At the DFT-r2SCAN level, AgZr4S8 (R-3m) shows an ε2 at 3 eV excluding the intraband (Drude) term of 7.3 and an ε2 at 5 eV excluding the intraband (Drude) term of 6.4.
According to r2SCAN shifted to the HSE06 gap + spin-orbit coupling, ordered BeTe0.6Se0.4 (I-4m2) has an ordinary refractive index at 589 nm of 2.65 and a real part of the refractive index for E ∥ c at 589 nm of 2.66.
According to r2SCAN+rVV10, CaCl2·4H2O (P-1) has an energy spacing of the two uppermost valence bands of 0.01 eV.
According to r2SCAN+rVV10, InSn3Se4 (P4/mmm) has an atomic volume of 26 Å³/atom.
At the DFT-r2SCAN level, Sc6Ir5In (Immm) shows a Sc 3d contribution to N(EF) in states per eV per Sc atom of 0.099, an Ir 5d contribution to N(EF) in states per eV per Ir atom of 0.22, an In 5s contribution to N(EF) in states per eV per In atom of 0.078 and an In 5p contribution to N(EF) in states per eV per In atom of 0.17.
According to DFT-r2SCAN, Tm2Co2Al (Immm) has a total magnetization excluding 4f moments of 0.00 μB per formula unit.
According to r2SCAN shifted to the HSE06 gap + spin-orbit coupling, BaLaBi2S6 (P21/c) has a calculated excess of the optical onset over the energy gap of 0.55 eV, a direct optical absorption onset E_onset at 10 μm⁻¹ of 2.18 eV, an α_dir(589 nm) of 8.9 per μm and an ideal solar cell efficiency for a 0.5 μm thick absorber with direct absorption only of 16.9 %.
According to DFT-HSE06, orthorhombic zinc monoantimonide (Pbca) has a calculated band gap of 0.6 eV. Experiment gives ZnSb (Pbca) a band gap of 0.56 eV (orthorhombic, 0 K).